Computed values

With PET-OMAD-S (machine-learned potential), we obtain for Hf₃MoSi₂ [Cmmm] a heat of formation of -0.51 eV/atom.
With BLYP, we obtain for V₂SbS [R3m] (remark: doubtful: it includes the strain energy of another functional's geometry) a heat of formation of -0.11 eV/atom.
With HSE06, we obtain for YAgSe₂ [P2/m] (remark: doubtful: it includes the strain energy of another functional's geometry) a heat of formation of -1.44 eV/atom.
With HSE06, we obtain for LaIrSiC [P4/nmm] a heat of formation of -0.75 eV/atom.
Calculations on VMn2 [C2/m] with PBEsol yield a heat of formation of -0.14 eV/atom.
Calculations on MgMnSn [P4/nmm] with HSE06 yield a heat of formation of -0.16 eV/atom.
With rVV10, we obtain for TiRu₄Al₃ [I4/mmm] a heat of formation of -0.70 eV/atom.
Calculations on PN₂Cl₅ [P1] with r²SCAN+D3(BJ) yield a heat of formation of -0.58 eV/atom.
Calculations on AgIn₂AsS₂ [I-4m2] with SOGGA11 yield a heat of formation of -0.26 eV/atom.
With RPA@r²SCAN, we obtain for VPtGa [F-43m] a heat of formation of -0.48 eV/atom.
With MACE-MPA-0 (machine-learned potential), we obtain for CuSbAs₂ [I-42d] a heat of formation of 0.04 eV/atom.
With MACE-MPA-0 (machine-learned potential), we obtain for In₂BNP₂ [Cm] a heat of formation of -0.06 eV/atom.
With AM05, we obtain for RuNiCu [P4mm] (remark: doubtful: it includes the strain energy of another functional's geometry) a heat of formation of 0.24 eV/atom.
With r2SCAN, we obtain for Y₂SbTe [R-3m] a heat of formation of -1.53 eV/atom.
With r²SCAN+SOC, we obtain for In₃AlAsSb₃ [Amm2] a heat of formation of -0.28 eV/atom.
Calculations on Cd₃Sn₃S₂Se₄ [P-3m1] with MS-B86bl (remark: doubtful: it includes the strain energy of another functional's geometry) yield a heat of formation of -0.36 eV/atom.